DFT results

self-trapped hole center in the peroxide configuration (q = +2) in amorphous In-Ga-Zn oxide (3:1:1 cation ratio), residing within a few Å of an O atom with states at the top of the valence band, original first shell: Ga at 1.83 Å, Zn at 2.03 Å, In at 2.10 Å; HISS (remark: a learned potential made the glass; not checked against measurements, and a related check on crystals missed; one site in one model); Ec − ε(0/2+): 1.97 eV; ε(0/2+) − Ev: 1.15 eV
5-atom Ti cluster on clean W₂N(001) in the tetragonal β-Mo₂N structure type, unreacted with the surface; RPBE (remark: the same calculation in r2SCAN+rVV10 missed its lab check; a larger cell may hold a lower, longer shape; rests on an intact structure that is metastable against reacting with the surface; the surface is metastable, as it has a lower form); energy of the heaped or upright form less the flat-lying form: 0.84 eV
AlSb in F4̄3m, iron replacing aluminum (Fe(Al)); HSE06 (remark: spin-orbit coupling matters here, and is left out; less sure for a partly filled d or f shell; this method missed its lab check); ε(-/0) − Ev: 0.32 eV; Ec − ε(-/0): 1.44 eV
monoclinic β-Ga₂O₃ (C2/m) with 2.78% of the O atoms replaced by Se (1.6×10²¹ cm⁻³), periodic array of neutral dopants, site beside 3 Ga (1 of them tetrahedral), at the undoped r2SCAN lattice, no spin-orbit coupling; HSE06 on r²SCAN geometries (remark: this method missed its lab check; other states lie between the host-like edges); calculated bandgap shift upon doping, measured between the host-like band edges: 0.244 eV
Au₂ScAl in Fm3̄m; r²SCAN + Boltzmann transport with electron-phonon scattering (remark: this method missed its lab check; the phonons aren't converged); phonon-limited electrical resistivity at 295 K: 42.4 μΩ-cm; phonon-limited electron mean free path at 295 K, calculated as ρλ divided by the phonon-limited resistivity: 2.44 nm
SiH2Cl2 adsorbed on TiN(111), with a full layer of NH in the places of the next N, coverage 1.08 per nm², intact; r²SCAN+rVV10 (remark: an idealized termination); shortest nonbonded Cl···H distance between adsorbate Cl and surface H: 2.80 Å; largest change in silicon-chlorine bond length on adsorption: 0.005 Å; largest change in silicon-hydrogen bond length on adsorption: 0.001 Å
free-standing (001) slab of polar orthorhombic (Pca21) HfO₂ with 6 cation layers, [001] polar axis, 1×2 in-plane cell, 2 × (OH⁻ added to the positive side, H⁺ to the negative side), 2 × Hf→Lu substitution and 1 × O vacancy in each 52 Å² cell, dopants at mid-thickness; one-shot HSE06 on r²SCAN+rVV10 orbitals and geometries (remark: not checked against measurements; sensitive to the arrangement of H; the k-mesh can miss a band edge; 4f levels left out); IP of the P+ surface: 7.44 eV; ionisation energy at the polarisation's negative face: 7.85 eV; electron affinity of the positive polar surface: 1.98 eV; depth of the conduction band minimum below the vacuum level of the negative polar face: 2.39 eV; calculated energy band gap (counting any surface states): 5.45 eV
Si-H cleavage reaction between the OH⁻ anion and SiGe in aqueous media (cluster model: Si(GeH₃)₃-H), with 3 extra explicit water molecules and 1 M etchant, via an associative route; ωB97M-V/C-PCM//B3LYP-D4 (remark: this method missed its lab check); Δ‡G at 25 °C (greatest increase from the reactants or any preceding local minimum): 74.6 kJ/mol; log10(k_Eyring/s⁻¹) per bond at 25 °C with 1 mol/L etchant: -0.3
gas-phase reaction SiCl(CH3)3 → SiCl(CH2)(CH3)2 + H; rev-vdW-DF2//PBE0-D3(BJ) (remark: not checked against measurements); enthalpy change for the reaction at 298 K: 424.1 kJ/mol
interstitial hydrogen in amorphous indium gallium zinc oxide (In:Ga:Zn = 4:1:1), averaged over samples; HSE06 (relaxed in HSE06) + transition-state theory with r²SCAN prefactors (remark: a learned potential made the glass; the activation energy is too high, to judge by measurements); base-10 logarithm of the defect diffusivity in cm²/s at 100 °C in the +1 charge state: -19.4; base-10 logarithm of the defect diffusivity in cm²/s at 200 °C in the +1 charge state: -15.5; base-10 logarithm of the defect diffusivity in cm²/s at 300 °C in the +1 charge state: -13.0; base-10 logarithm of the defect diffusivity in cm²/s at 400 °C in the +1 charge state: -11.3
amorphous 2:1:2 indium-gallium-zinc oxide, O atom (bonded to 2 In and 2 Zn; 3.44 Å from the defect) at interstitial H (charge -1; as a hydroxyl; nearest metals In at 2.6 Å, Zn at 2.7 Å, In at 2.7 Å, In at 2.7 Å and In at 2.8 Å); HSE06 on r²SCAN geometries (remark: such values missed their lab check; a learned potential made the glass; it may ionize in a larger cell; metals trap two of the electrons, and in HSE06 such forms are almost never as stable as charge +1; includes a lasting rearrangement of the glass); C_Q (e²qQ/h) of ¹⁷O: -1.65 MHz
amorphous 2:1:1 indium-gallium-zinc oxide, O atom (bonded to 1 In and 3 Zn; 3.14 Å from the defect) at interstitial H (charge +1; as a hydroxyl; nearest metals In at 2.6 Å, In at 2.8 Å, Ga at 2.8 Å, In at 2.9 Å and Ga at 3.1 Å); HSE06 on r²SCAN geometries (remark: such values missed their lab check; a learned potential made the glass); C_Q (e²qQ/h) of ¹⁷O: -3.51 MHz
clean (0001) surface of ruthenium, reaction TiCl4 → TiCl4* (between the inhibitors) at a full inhibitor layer of bis(dimethylamino)dimethylsilane (bound by SiMe2(NMe2)2 → SiC6H17N2* + ½ H2; 1.9 per nm²), A = 1.57 nm² per cell; optB88-vdW//r²SCAN+rVV10 (remark: not checked against measurements; the adsorbed precursor is ionized, so this holds only at about one per cell; the inhibitors move aside, over an unknown barrier; the top may be a constrained point on the way into the layer); surface reaction barrier starting from the adsorbed state: 0.38 eV
H-terminated Si(111) surface, one H atop each top Si atom, after F substitution of 2.6 H nm⁻², reaction H(surface) + 1/2 F2(g) → F(surface) + 1/2 H2(g), surface area of 1.15 nm² per cell; HSE06//r²SCAN+rVV10 (remark: r2SCAN+rVV10 missed its lab check on metals); average reaction energy from zero to this coverage: -3.73 eV
gaseous Bi(NH2)3, name: triamidobismuth; ωB97X-D3(BJ); Hirshfeld charge q(Bi): 0.54 e; net Hirshfeld charge per NH₂ group: -0.18 e
MoSi₂(110) surface step CH₂CHC(a) → CHCHC(a) + H(a) (tetragonal phase, Mo/Si-terminated); optB88-vdW//rev-vdW-DF2 (remark: the same calculation in rev-vdW-DF2 missed its lab check); Ea from the adsorbed reactant: 1.15 eV
gaseous HfFCl⁻, anion of: chlorofluorohafnium; ωB97M-V//ωB97X-D3(BJ); ground-state multiplicity: 2
Rh(acac)3 adsorbed on Rh(111) precovered with 0.6 acac per nm², 1.57 nm² cell, acac: acetylacetonate; rev-vdW-DF2; q_ads (Bader): -0.78 e; Δφ on adsorption: -1.19 eV; highest unscaled harmonic adsorbate frequency ω_max: 3110 cm⁻¹
Nb in Im3̄m, substitutional magnesium impurity (Mg(Nb)); LAK + defect scattering theory; residual resistivity per atomic percent in the dilute limit: 4.76 μΩ cm per at.%
bare Mo(110), C atom (in CH3O; bonded to 3 H and O) of reacted Si(nPr)(OMe)3 (split into C5H13O2Si (on Mo) and CH3O (on Mo)), coverage 0.65 per nm²; r²SCAN on r²SCAN+rVV10 geometries (remark: other products may be lower); ground-state Bader charge of C: 0.38 e; Bader charge on C in the core-hole state, including the charge of the hole: -0.67 e; number of electrons gained by the adsorbate on core-hole formation from Bader analysis, which overestimates the charge transfer: 0.53
K + Ru system (two neutral atoms in free space), lowest-energy state found, with respect to the isolated atoms; scalar-relativistic Hartree-Fock (remark: not checked against measurements); potential energy of interaction with the atoms 0.6 Å apart: 863.2 eV; potential energy of interaction with the atoms 0.7 Å apart: 521.8 eV; potential energy of interaction with the atoms 0.8 Å apart: 311.6 eV; potential energy of interaction with the atoms 0.9 Å apart: 189.3 eV; potential energy of interaction with the atoms 1 Å apart: 119.8 eV; potential energy of interaction with the atoms 1.1 Å apart: 78.92 eV
a free-standing (112) film of 4 cation layers cut from anatase (I41/amd) TiO2, bare; one-shot HSE06 on r²SCAN+rVV10 orbitals and geometries (remark: not checked against measurements); surface energy (mean of both faces): 0.85 J m⁻²
rock-salt TiC in Fm-3m, Pd on Ti's site; GGA-PBEsol (remark: not checked against measurements); principal value of the isotropic elastic dipole tensor, P (positive = expansive): 1.5 eV
gaseous SbF2Br, name: bromodifluoroantimony; r²SCAN-D4//ωB97X-D3(BJ) (remark: not checked against measurements); vertical ionization energy: 10.82 eV; adiabatic ionization potential: 10.66 eV; vertical electron affinity: 0.35 eV; EA_ad: 1.58 eV; anion VDE: 3.21 eV